According to optB88-vdW, ordered LaZnAl₂Si₀.₅Ge₀.₅ (space group Amm2, no. 38) has an average volume per atom of 19.9 Å^3/atom.

At the DFT-PBEsol level, Na₃BiS₄ (space group I4̄2m, no. 121) shows a me* of 0.55 mₑ.

According to WC, ordered LiGaSe₁.₅S₀.₅ (space group C2, no. 5) has a me* of 0.25 mₑ.

At the r2SCAN+D4 level, Li₂AgPS₄ (space group I4̄2m, no. 121) shows an average volume per atom of 19.5 Å^3/atom.